Calculated properties

compound & space group & functional & remark & result & expt. \\
\hline
vacancy-ordered double perovskite Cs2TeCl6 & Fm-3m & r2SCAN & - & volumetric mass density 3.433 g cm⁻³; mean nearest-neighbour distance 2.816 angstrom; a-axis lattice constant 10.55 angstrom; nearest-neighbor distance averaged over Cl atoms 2.555 angstrom & density 3.5 g/cm³, a = 10.47 Å (K2PtCl6 type (J1_1)) \\
In2O6Zn3 & R3m & r²SCAN+rVV10 & - & enthalpy of formation -1.69 eV/atom & - \\
AuCuSnZr & F-43m & PBEsol & - & enthalpy of formation -0.25 eV/atom & - \\
ScNbO4 (scandium orthoniobate) & F-43m & r²SCAN+D3(BJ)-ATM & without LO-TO splitting & highest-frequency Γ mode without LO–TO splitting 987 1/cm & - \\